Calculated properties

Q: What does r2SCAN give for a (1 0 0)-oriented surface of AgCu7 (I4/mmm) (slab thickness = 7.3 Å)?
A: The specific surface energy is 1.58 J/m².